DFT results

1. Ni8 Sb1 [I4/mmm]: r²SCAN (remark: doubtful: it includes the strain energy of another functional's geometry) energy of formation 0.0 eV per atom
2. Ca1 Ge2 O5 [Pbam]: r2SCAN+rVV10 (remark: doubtful: it includes the strain energy of another functional's geometry) energy of formation -2.4 eV per atom